Simulation summary

[SCAN+rVV10] Hf3S3Se2Te, neutral S-on-Se antisite in a sheet, 36-atom supercell: electron affinity = 4.9 eV
[DFT-LDA] Ag3Sn(100) slab (space group I4/mmm), d_slab = 8.4 Å (remark: doubtful: it includes the strain energy of another functional's geometry): surface energy = 1.0 J/m2
[HSE06 hybrid DFT] IrSn (space group P-3m1), Lu on the Ir site, sublattice concentration 1/18: density of states within about 0.4 eV of the Fermi level = 0.326 states/eV per atom
[MS-PBEl] AuGa2Se4 (space group P-42m), neutral interstitial Ga, 28-atom supercell, elemental reference states (remark: doubtful: it includes the strain energy of another functional's geometry): formation energy = -1.4 eV
[r2SCAN meta-GGA] BaCaCu2Si2 (space group P-3m1), Al on the Si site, sublattice concentration 1/8 (remark: doubtful): density of states within about 0.4 eV of the Fermi level = 0.553 states/eV per atom
[DFT (PBEsol)] alpha-CoNaO2(11-20) slab, d_slab = 5.8 Å (remark: doubtful): surface energy = 1.6 J/m2
[r2SCAN meta-GGA] Rh3Ti(111) slab (space group Pm-3m), d_slab = 6.6 Å: density of states within about 0.2 eV of the Fermi level = 1.143 states/eV per atom
[HSE06 hybrid DFT] In4Al3Sb7 (space group Imm2), neutral In vacancy (site 2 of 2), 28-atom cell, from the pure elements (remark: doubtful: it includes the strain energy of another functional's geometry): formation energy = 3.4 eV
[HSE12s] Co10InNi2Rh3 (space group Pm) (remark: doubtful: it includes the strain energy of another functional's geometry): energy of mixing from Co5In2Ni and Co5Rh2Ni in the R3m structure = -98.71 meV/atom
[r2SCAN+SOC] MgPd4ScSn2 (space group R-3m): density of states within about 0.2 eV of the Fermi level = 0.413 states/eV per atom
[PET-OMat-S (machine-learned potential)] AlGa3Mn4Nb4Ni4 (space group P-43m): shear modulus (Hill average) = 48.58 GPa, Young's modulus (Hill average) = 134.0 GPa, highest zone-centre vibration of the computed cell = 315.4 cm⁻¹, energy of mixing from NbMnNiAl and NbMnNiGa in the F-43m structure = -0.688 meV/atom, Poisson's ratio (Hill average) = 0.379, longitudinal speed of sound in a polycrystal = 5.524 km/s
[HSE06 hybrid DFT] Pb5Se2Te3 (space group R-3m): lattice constant a = 7.810 Å, lattice constant b = 4.509 Å, lattice constant c = 18.59 Å, density = 8.077 g/cm³, mean distance to the nearest neighbour = 3.174 Å, β of the conventional cell = 98.05 °
[DFT (PBEsol)] Mo3W(110) slab (space group Fm-3m), d_slab = 6.7 Å: work function = 4.8 eV
[r2SCAN meta-GGA] Cd5HgSe3Te3 (space group P3m1), neutral vacant Te site (site 2 of 3), 36-atom supercell, elemental reference states (remark: doubtful: two programs disagree under PBEsol): formation energy = 2.1 eV
[r2SCAN meta-GGA] Co3Ti5 (space group P4/mmm): lattice constant a = 2.991 Å, lattice constant c = 12.69 Å
[PET-MAD-S 1.6 (machine-learned potential)] CHf4N3(10-10) slab (space group P-3m1), d_slab = 10.9 Å: surface energy = 2.6 J/m2
[LAK] BCGa2Zr8 (space group P422) (remark: doubtful: it includes the strain energy of another functional's geometry): formation energy = -0.3 eV/atom
[r2SCAN+SOC] CaFNSr(11-20) slab (space group R3m), d_slab = 9.0 Å: surface energy = 1.1 J/m2
[SevenNet-l3i5 (machine-learned potential)] Cu3Pt4(100) slab (space group I4/mmm), d_slab = 6.8 Å: surface energy = 1.8 J/m2
[AM05] Sc3NiGa2Al3 (space group P31m), Cd substituting for Ga, 1 in 6: density of states within about 0.4 eV of the Fermi level = 0.382 states/eV per atom
[HSE12s] BaBr3Rb(100) slab (space group Pmmn), d_slab = 4.9 Å: computed band gap = 5.2 eV
[WC] D019 Co3Mo(0001) slab, d_slab = 6.0 Å: net magnetic moment = 0.4 μB/atom
[MACE-MPA-0 (machine-learned potential)] CoCuInSc(110) slab (space group F-43m), d_slab = 4.4 Å: surface energy = 1.1 J/m2
[r2SCAN meta-GGA] Ga2GeO5 (space group Cmcm): formation energy = -1.9 eV/atom
[HSE06 hybrid DFT] Cs2Li2ZrSe4 (space group C222), As substituting for Se, 1 in 16: computed widest gap near the Fermi level = 1.702 eV, computed gap between filled and empty levels = 1.434 eV, net spin moment of the cell = 1 μB, largest spin moment on one atom = 0.441 μB
[r2SCAN+D3(BJ)] GeSSe3Zr (space group Cmc21), 2D form, 2 layers thick: electron affinity = 4.1 eV
[DFT (PBEsol)] AlCr5(101) slab (space group P4/mmm), d_slab = 5.5 Å (remark: doubtful): density of states within about 0.2 eV of the Fermi level = 0.949 states/eV per atom, spin polarisation near the Fermi level = -7.09 %, largest spin moment on one atom = 2.320 μB
[r2SCAN meta-GGA] Hf4InGaN2 (space group P-6m2), O substituting for N, 1 in 8: density of states within about 0.4 eV of the Fermi level = 0.331 states/eV per atom
[MACE-MPA-0+D3(BJ) (machine-learned potential)] K2LiAgTiS4 (space group P1): volume = 24 Å³/atom
[r2SCAN+D3(BJ)-ATM] AlGa2P3 (space group Pm), neutral vacant Ga site (site 4 of 4), 24-atom supercell, elemental reference states (remark: doubtful: it includes the strain energy of another functional's geometry): formation energy = 4.8 eV
[r2SCAN meta-GGA] Fe4Ni3 (space group P-1), neutral vacant Fe site (site 1 of 5), 28-atom supercell: density of states within about 0.4 eV of the Fermi level = 0.670 states/eV per atom, spin polarisation near the Fermi level = -58.65 %, net spin moment of the cell = 51.58 μB, largest spin moment on one atom = 3.034 μB
[PET-OMAD-S (machine-learned potential)] Ba2IrO6 (space group P63mc), neutral Ba vacancy (site 1 of 2), 54-atom cell, from the pure elements: formation energy = 8.4 eV